* Cd1 Pb1 S1 Se1 (R3m, no. 160), (11-20) face, 4.0 Å film: DFT-PBEsol ionization potential (IP) 5.13 eV
* Pb2SnCd2S5 (R3m), (11-20) surface, 4.0 Å film: DFT-PBEsol ionization potential (IP) 5.12 eV
* GeSn2S3Se3 (Cm), sheet, 1 layer: PBE0@PBE (remark: doubtful) ionization potential (IP) 6.74 eV
* CuInP2Se6 (P-31c), sheet, 1 layer: PBE+D3(BJ) ionization potential (IP) 4.99 eV